Simulation summary

Within DFT (PBE), tetragonal indium gold aluminum antimonide (In2AuAlSb4) (P-4m2) is found to have a volume of 33.1 Å³/atom.